Calculated properties

Calculations on (111)-oriented polar orthorhombic HfO2 (space group Pca2_1) between short-circuited (0001)-oriented ruthenium electrodes (6 cation planes thick, hcp Ru strained to fit the film, abrupt single-domain model, polarization counted from cubic fluorite, with 1/2 O removed and 1/2 F added for each outermost cation at its top interface, at the top electrode) with r²SCAN+rVV10 (remark: this method missed its lab check; includes any change in the interface's bonding) yield a change in the electron barrier on polarization switching (pointing away from the electrode minus toward it) of -0.34 eV and an effective screening length of -0.042 Å.

Calculations on a shorted capacitor of tetragonal (P4mm) PbZr0.5Ti0.5O3 (001) between SrO-ended SrVO3(001) electrodes (17 cation planes thick, ending in (Zr,Ti)O2, ordered alloy, cubic perovskite SrVO3 strained to fit the film, abrupt single-domain model) with PBEsol with a finer k-mesh on r²SCAN+rVV10 geometries (remark: the same calculation in r2SCAN+rVV10 missed its lab check; sensitive to spin; carriers spilled into the film in r2SCAN+rVV10, so barriers and fields reflect a pinned band edge, not the interface; includes any change in the interface's bonding) yield a change in the electron barrier on polarization switching (pointing away from the electrode minus toward it) of 1.64 eV.

Calculations on (001)-oriented polar orthorhombic HfO2 (space group Pca2_1) between short-circuited (110)-oriented molybdenum electrodes (8 cation planes thick, bcc Mo strained to fit the film, abrupt single-domain model, polarization counted from cubic fluorite, with 1 O added for each outermost cation at its top interface, at the bottom electrode) with r²SCAN+rVV10 (remark: this method missed its lab check; includes any change in the interface's bonding) yield a change in the electron barrier on polarization switching (pointing away from the electrode minus toward it) of -0.45 eV and an effective screening length of -0.036 Å.

With PBEsol with a finer k-mesh on r²SCAN+rVV10 geometries, we obtain for (001)-oriented polar orthorhombic HfO2 (space group Pca2_1) between short-circuited (110)-oriented chromium electrodes (8 cation layers thick, bcc Cr strained to match the film, single domain with abrupt interfaces, polarization relative to cubic fluorite) (remark: the same calculation in r2SCAN+rVV10 missed its lab check; the electrode is strained by up to 5.4%; sensitive to spin; includes any change in the interface's bonding) a change in the electron barrier on polarization switching (pointing away from the electrode minus toward it) of -0.16 eV.

With PBEsol on r²SCAN+rVV10 geometries, we obtain for a shorted metal-ferroelectric-metal structure of Pca2_1 ZrO2(001) with N-terminated WN(0001) as top and bottom electrodes (monodomain ferroelectric 8 cation layers thick, NiAs-phase WN strained to be commensurate with it, sharp interfaces, zero of polarization at cubic fluorite) (remark: the same calculation in r2SCAN+rVV10 missed its lab check; the electrode is strained by up to 6.8%; an electrode reconstructed; includes any change in the interface's bonding) a change in the electron barrier on polarization switching (pointing away from the electrode minus toward it) of -1.97 eV.

Calculations on (001)-oriented polar orthorhombic Hf0.5Zr0.5O2 (space group Pca2_1) between short-circuited (110)-oriented molybdenum electrodes (8 cation planes thick, ordered alloy, bcc Mo strained to fit the film, abrupt single-domain model, polarization counted from cubic fluorite, with Zr in place of all the outermost cations at its top interface, at the top electrode) with RPBE on r²SCAN+rVV10 geometries (remark: the same calculation in r2SCAN+rVV10 missed its lab check; includes any change in the interface's bonding) yield a change in the electron barrier on polarization switching (pointing away from the electrode minus toward it) of -0.37 eV.

Calculations on (111)-oriented polar orthorhombic Hf0.5Zr0.5O2 (space group Pca2_1) between short-circuited (0001)-oriented ruthenium electrodes (6 cation planes thick, ordered alloy, hcp Ru strained to fit the film, abrupt single-domain model, polarization counted from cubic fluorite, with Mo in place of the metal of the electrode's first plane at its top interface, at the bottom electrode) with PBEsol with a finer k-mesh on r²SCAN+rVV10 geometries (remark: the same calculation in r2SCAN+rVV10 missed its lab check; includes any change in the interface's bonding) yield a change in the electron barrier on polarization switching (pointing away from the electrode minus toward it) of -0.25 eV.

Calculations on the WN(0001)/w-Al0.86B0.14N(0001)/WN(0001) junction in short circuit with N termination of both electrodes (t = 8 cation layers, ordered zigzag chains of minority cations, WN (NiAs type) strained to film, monodomain, abrupt interfaces) with r²SCAN+rVV10 (remark: this method missed its lab check; the electrode is strained by up to 5.5%; an electrode reconstructed; includes any change in the interface's bonding) yield a change in the electron barrier on polarization switching (pointing away from the electrode minus toward it) of -0.52 eV and an effective screening length of -0.016 Å.

Calculations on a shorted capacitor of polar (Pca21) ZrO2 (001) between Mo(110) electrodes (8 cation planes thick, bcc Mo strained to fit the film, abrupt single-domain model, polarization counted from cubic fluorite) with LDA on r²SCAN+rVV10 geometries (remark: the same calculation in r2SCAN+rVV10 missed its lab check; includes any change in the interface's bonding) yield a change in the electron barrier on polarization switching (pointing away from the electrode minus toward it) of 0.03 eV.

With r²SCAN+rVV10, we obtain for a shorted metal-ferroelectric-metal structure of Pca2_1 Hf0.5Zr0.5O2(001) with Ta-terminated TaN(111) as top and bottom electrodes (8 cation planes thick, ordered alloy, rock-salt TaN strained to fit the film, abrupt single-domain model, polarization counted from cubic fluorite, with 1/2 O removed and 1/2 F added for each outermost cation at its top interface, at the top electrode) (remark: this method missed its lab check; an electrode reconstructed; includes any change in the interface's bonding) a change in the electron barrier on polarization switching (pointing away from the electrode minus toward it) of -0.37 eV and an effective screening length of -0.026 Å.

Calculations on a shorted capacitor of polar (Pca21) Hf0.5Zr0.5O2 (001) between VO2-ended SrVO3(001) electrodes (8 cation planes thick, ordered alloy, cubic perovskite SrVO3 strained to fit the film, abrupt single-domain model, polarization counted from cubic fluorite) with spin-polarized r²SCAN+rVV10 on geometries relaxed without spin (remark: the same calculation in r2SCAN+rVV10 missed its lab check; the electrode is strained by up to 6.8%; an electrode reconstructed; sensitive to spin; includes any change in the interface's bonding) yield a change in the electron barrier on polarization switching (pointing away from the electrode minus toward it) of -0.63 eV.

Calculations on a short-circuited metal-ferroelectric-metal capacitor with (001)-oriented Pca21 Hf0.5Zr0.5O2 and RuAl(110) electrodes (8 cation planes thick, ordered alloy, CsCl-type RuAl strained to fit the film, abrupt single-domain model, polarization counted from cubic fluorite, with 1/2 O removed and 1/2 F added for each outermost cation at its top interface, at the top electrode) with LDA on r²SCAN+rVV10 geometries (remark: the same calculation in r2SCAN+rVV10 missed its lab check; includes any change in the interface's bonding) yield a change in the electron barrier on polarization switching (pointing away from the electrode minus toward it) of -0.67 eV.

Calculations on a RhAl(001)/PbZr0.5Ti0.5O3(001)/RhAl(001) capacitor (P4mm film, Rh-terminated electrodes) under short-circuit boundary conditions (17 cation planes thick, ending in PbO, ordered alloy, CsCl-type RhAl strained to fit the film, abrupt single-domain model) with LDA on r²SCAN+rVV10 geometries (remark: the same calculation in r2SCAN+rVV10 missed its lab check; the electrode is strained by up to 5.2%; includes any change in the interface's bonding) yield a change in the electron barrier on polarization switching (pointing away from the electrode minus toward it) of 0.48 eV.

Calculations on a Pca2_1 Hf0.5Zr0.5O2(111) ferroelectric capacitor with Pt(111) electrodes under short-circuit boundary conditions (6 cation planes thick, ordered alloy, fcc Pt strained to fit the film, abrupt single-domain model, polarization counted from cubic fluorite, with W in place of all the outermost cations and 1 O added for each outermost cation at its top interface, at the top electrode) with TASK on r²SCAN+rVV10 geometries (remark: the same calculation in r2SCAN+rVV10 missed its lab check; an electrode reconstructed; sensitive to spin; includes any change in the interface's bonding) yield a change in the electron barrier on polarization switching (pointing away from the electrode minus toward it) of 0.41 eV.

Calculations on (001)-oriented polar orthorhombic Hf0.5Zr0.5O2 (space group Pca2_1) between short-circuited (110)-oriented tungsten electrodes (8 cation planes thick, ordered alloy, bcc W strained to fit the film, abrupt single-domain model, polarization counted from cubic fluorite, with Ru in place of the metal of the electrode's first plane at its top interface, at the top electrode) with PBEsol on r²SCAN+rVV10 geometries (remark: the same calculation in r2SCAN+rVV10 missed its lab check; an electrode reconstructed; includes any change in the interface's bonding) yield a change in the electron barrier on polarization switching (pointing away from the electrode minus toward it) of -0.50 eV.

With r²SCAN+rVV10, we obtain for the CoSi2(001)/Pca2_1-HfO2(001)/CoSi2(001) junction in short circuit with Si termination of both electrodes (tFE = 8 cation layers, CoSi2 (fluorite type) strained to match the FE, single domain, abrupt electrode/FE interfaces, P = 0 for cubic fluorite) (remark: this method missed its lab check; the electrode is strained by up to 5.6%; includes any change in the interface's bonding) a change in the electron barrier on polarization switching (pointing away from the electrode minus toward it) of 0.03 eV and an effective screening length of 0.002 Å.

With TASK on r²SCAN+rVV10 geometries, we obtain for a shorted capacitor of wurtzite Al0.67Sc0.33N (0001) between Ru(0001) electrodes (8 cation planes thick, ordered alloy with zigzag chains of the rarer cation, hcp Ru strained to fit the film, abrupt single-domain model, with 1/3 N removed for each outermost cation at its top interface, at the bottom electrode) (remark: the same calculation in r2SCAN+rVV10 missed its lab check; includes any change in the interface's bonding) a change in the electron barrier on polarization switching (pointing away from the electrode minus toward it) of -0.38 eV.

With TASK on r²SCAN+rVV10 geometries, we obtain for the short-circuited Ru/wz-AlN/Ru heterostructure with all layers (0001)-oriented (8 cation planes thick, hcp Ru strained to fit the film, abrupt single-domain model, with 1/3 N removed for each outermost cation at its top interface, at the top electrode) (remark: the same calculation in r2SCAN+rVV10 missed its lab check; includes any change in the interface's bonding) a change in the electron barrier on polarization switching (pointing away from the electrode minus toward it) of 2.14 eV.

With RPBE on r²SCAN+rVV10 geometries, we obtain for a wurtzite Al0.67Sc0.33N(0001) thin film sandwiched between VN(001) electrodes under short-circuit conditions (8 cation layers thick, ordered alloy with minority cations in zigzag chains, rock-salt VN strained to match the film, abrupt interfaces, single domain) (remark: the same calculation in r2SCAN+rVV10 missed its lab check; sensitive to spin; includes any change in the interface's bonding) a change in the electron barrier on polarization switching (pointing away from the electrode minus toward it) of 0.71 eV.

With LDA on r²SCAN+rVV10 geometries, we obtain for (111)-oriented polar orthorhombic ZrO2 (space group Pca2_1) between short-circuited (0001)-oriented ruthenium electrodes (6 cation planes thick, hcp Ru strained to fit the film, abrupt single-domain model, polarization counted from cubic fluorite, with 1 O added for each outermost cation at its top interface, at the bottom electrode) (remark: the same calculation in r2SCAN+rVV10 missed its lab check; includes any change in the interface's bonding) a change in the electron barrier on polarization switching (pointing away from the electrode minus toward it) of -0.27 eV.

With PBEsol on r²SCAN+rVV10 geometries, we obtain for a wurtzite Al0.67Sc0.33N(0001) thin-film capacitor with its top and bottom Mo(110) electrodes shorted together (8 cation planes thick, ordered alloy with zigzag chains of the rarer cation, bcc Mo strained to fit the film, abrupt single-domain model, with W in place of the metal of the electrode's first plane at its top interface, at the bottom electrode) (remark: the same calculation in r2SCAN+rVV10 missed its lab check; includes any change in the interface's bonding) a change in the electron barrier on polarization switching (pointing away from the electrode minus toward it) of -0.32 eV.

Calculations on a short-circuited metal-ferroelectric-metal capacitor with (001)-oriented Pca21 ZrO2 and RuAl(110) electrodes (monodomain ferroelectric 8 cation layers thick, CsCl-phase RuAl strained to be commensurate with it, sharp interfaces, zero of polarization at cubic fluorite) with TASK on r²SCAN+rVV10 geometries (remark: the same calculation in r2SCAN+rVV10 missed its lab check; includes any change in the interface's bonding) yield a change in the electron barrier on polarization switching (pointing away from the electrode minus toward it) of -0.42 eV.

With r²SCAN+rVV10, we obtain for a shorted capacitor of polar (Pca21) Hf0.5Zr0.5O2 (001) on Ti-ended TiN(111) and under Ir(111) (8 cation planes thick, ordered alloy, rock-salt TiN and fcc Ir strained to fit the film, abrupt single-domain model, polarization counted from cubic fluorite, at the bottom electrode) (remark: this method missed its lab check; the top electrode is strained by up to 6.9%; includes any change in the interface's bonding) a change in the electron barrier on polarization switching (pointing away from the electrode minus toward it) of 0.68 eV and an effective screening length of 0.057 Å.

With spin-polarized r²SCAN+rVV10 on geometries relaxed without spin, we obtain for a w-GaN(0001) capacitor with SrO-terminated SrNbO3(001) electrodes under short-circuit boundary conditions (8 cation layers thick, cubic perovskite SrNbO3 strained to match the film, single domain with abrupt interfaces) (remark: the same calculation in r2SCAN+rVV10 missed its lab check; an electrode reconstructed; carriers spilled into the film in r2SCAN+rVV10, so barriers and fields reflect a pinned band edge, not the interface; includes any change in the interface's bonding) a change in the electron barrier on polarization switching (pointing away from the electrode minus toward it) of 2.77 eV.